First-principles data

vdW-DF-cx gives Sc2Ru (P4/mmm, No. 123) an electronic DOS in a window of about ±0.4 eV centered on the Fermi energy of 0.937 states/eV per atom. vdW-DF2 gives Cd5Y (Cmmm, No. 65) an electronic DOS in a window of about ±0.4 eV centered on the Fermi energy of 0.485 states/eV per atom. PBEsol predicts that TlInSb4 (P6/mmm) (2 + 2 superlattice) has an electronic DOS in a window of about ±0.4 eV centered on the Fermi energy of 0.501 states/eV per atom. r2SCAN predicts that InSb2 (P6/mmm, No. 191) has an electronic DOS in a window of about ±0.4 eV centered on the Fermi energy of 0.498 states/eV per atom. r2SCAN predicts that YGa2 (C2/m) has an electronic DOS in a window of about ±0.4 eV centered on the Fermi energy of 0.413 states/eV per atom. r2SCAN gives SrMg2InO (P4/mmm, No. 123) an electronic DOS in a window of about ±0.4 eV centered on the Fermi energy of 0.309 states/eV per atom. PBEsol predicts that ordered Zr0.5Ti0.5Ge2 (Amm2, No. 38) has an electronic DOS in a window of about ±0.4 eV centered on the Fermi energy of 0.350 states/eV per atom. WC gives VNiGe (P-6m2) an electronic DOS in a window of about ±0.4 eV centered on the Fermi energy of 1.060 states/eV per atom. mBEEF predicts that Hf3Ti3Te4Se2 (R32, No. 155) (periodic 1/1 multilayer) has an electronic DOS in a window of about ±0.4 eV centered on the Fermi energy of 0.307 states/eV per atom. LDA predicts that 2H-silver has an electronic DOS in a window of about ±0.4 eV centered on the Fermi energy of 0.282 states/eV per atom, a Voigt–Reuss–Hill shear modulus of 38.29 GPa, a Young's modulus E in the Hill approximation of 104.7 GPa, a C11 of 186.5 GPa, a C12 of 116.3 GPa and a C13 of 87.35 GPa. Experimentally, Ag (Fm-3m) has a shear modulus of 29 GPa (polycrystal, cast block, average over directions, torsion) and a Young's modulus of 79 GPa (polycrystal, 291 K, worked, static or longitudinal vibrations). HSE06 gives LaIrPdSb2 (P4/nmm) an electronic DOS in a window of about ±0.4 eV centered on the Fermi energy of 0.325 states/eV per atom. r2SCAN gives TaAg (Cmme, No. 67) an electronic DOS in a window of about ±0.4 eV centered on the Fermi energy of 0.677 states/eV per atom. PBEsol predicts that ordered Cu3Si0.5Ge0.5 (P21/m, No. 11) (periodic 2/2 multilayer) (remark: doubtful: differences from other cells or methods may come from unequal k-meshes, smearings or other settings) has an electronic DOS in a window of about ±0.4 eV centered on the Fermi energy of 0.280 states/eV per atom. HSE06 gives Ba2Ca2Mg3Cd (Cmm2, No. 35) (periodic 2/2 multilayer) an electronic DOS in a window of about ±0.4 eV centered on the Fermi energy of 0.759 states/eV per atom. LDA predicts that Ag2SnAsP (P2/m, No. 10) (periodic 1/1 multilayer) (remark: doubtful: the k-mesh, or the interpolation on it, may be too coarse) has an electronic DOS in a window of about ±0.4 eV centered on the Fermi energy of 0.408 states/eV per atom. r2SCAN gives ZrSnSSe3 (Cm, No. 8) an electronic DOS in a window of about ±0.4 eV centered on the Fermi energy of 0.189 states/eV per atom.